When RbPrCr2O8 (P-3m1, trigonal) is calculated with r²SCAN, the nearest neighbours (Cr–O) is 1.59 Å, the nearest neighbours (Pr–O) is 2.37 Å and the nearest neighbours (Rb–O) is 3.05 Å.

When Cs3LiSc2Cl9 (P-3m1, trigonal) is calculated with r2SCAN+rVV10, the nearest neighbours (Sc–Cl) is 2.49 Å, the nearest neighbours (Li–Cl) is 2.59 Å and the nearest neighbours (Cs–Cl) is 3.58 Å.

When La6Se5 (C2/m, monoclinic) is calculated with r2SCAN+rVV10, the nearest neighbours (La–Se) is 2.99 Å.

When Sr2CrTaO6 (Fm-3m) is calculated with r2SCAN+U, the nearest neighbours (Cr–O) is 1.97 Å, the nearest neighbours (Ta–O) is 1.97 Å and the nearest neighbours (Sr–O) is 2.79 Å.